orthorhombic Cu2HgSiS4(110) with a cubic MgAg(100) overlayer; r2SCAN+rVV10 with HSE06 band edges (remark: this method failed a lab check: a barrier's change between two metals on one substrate); Schottky barrier height for electrons: 0.115 eV; Schottky barrier height for holes: 1.53 eV
Cu on AlAs(110); r2SCAN with HSE06 band edges (remark: this method failed a lab check: a barrier's change between two contacts on one III–V crystal; this method failed a lab check: a barrier's change between two nitrides or other such compounds on Si or Ge); Schottky barrier height for electrons: 0.778 eV; Schottky barrier height for holes: 1.21 eV
cubic ZnTe(110) with a cubic ScNi2(111) overlayer; r2SCAN+rVV10 with HSE06 band edges (remark: this method failed a lab check: a barrier's change between two metals on one substrate); Schottky barrier height for electrons: 0.679 eV; Schottky barrier height for holes: 1.36 eV
trigonal AlPO4(0001) with a cubic LaRu2(111) overlayer; r2SCAN+rVV10 with HSE06 band edges (remark: this method failed a lab check: a barrier's change between two metals on one substrate); Schottky barrier height for electrons: 2.58 eV; Schottky barrier height for holes: 5.26 eV
orthorhombic InI(010) with a hexagonal NiAs(10-10) overlayer; r2SCAN+rVV10 with HSE06 band edges (remark: this method failed a lab check: a barrier's change between two metals on one substrate); Schottky barrier height for electrons: 1.06 eV; Schottky barrier height for holes: 0.355 eV
Pnma IrSi(010) on P21/c As2S3(010); r2SCAN+rVV10 with HSE06 band edges (remark: this method failed a lab check: a barrier's change between two metals on one substrate); Schottky barrier height for electrons: 1.65 eV; Schottky barrier height for holes: 1.05 eV
monolayer MoSi2N4 on PdTe2; r2SCAN+rVV10 with HSE06 band edges (remark: this method failed a lab check: a barrier's change between two contacts, against spectra); Schottky barrier height for electrons: 1.09 eV; Schottky barrier height for holes: 1.28 eV
cubic Cu3TaTe4(100) with a rhombohedral PtCoO2(01-12) overlayer, coincidence cell 2; r2SCAN+rVV10 with HSE06 band edges (remark: this method failed a lab check: a barrier's change between two metals on one substrate); Schottky barrier height for electrons: 0.927 eV; Schottky barrier height for holes: 0.706 eV
hexagonal LiNbO2(0001) with an orthorhombic ZrTe5(010) overlayer; r2SCAN+rVV10 with HSE06 band edges (remark: this method failed a lab check: a barrier's change between two metals on one substrate); Schottky barrier height for electrons: 2.18 eV; Schottky barrier height for holes: 0.181 eV
cubic CaSe(100) with a cubic NbN(100) overlayer; r2SCAN+rVV10 with HSE06 band edges (remark: this method failed a lab check: a barrier's change between two metals on one substrate); Schottky barrier height for electrons: 0.538 eV; Schottky barrier height for holes: 2.31 eV
orthorhombic K2SO4(001) with a cubic Al(111) overlayer; r2SCAN+rVV10 with HSE06 band edges (remark: this method failed a lab check: a barrier's change between two metals on one substrate); Schottky barrier height for electrons: 2.84 eV; Schottky barrier height for holes: 4.74 eV
orthorhombic ScAlN2(010) [wurtzite (10-10)] with a cubic HoTe(100) overlayer; r2SCAN+rVV10 with HSE06 band edges (remark: this method failed a lab check: a barrier's change between two metals on one substrate; 4f levels left out); Schottky barrier height for electrons: 1.14 eV; Schottky barrier height for holes: 3.06 eV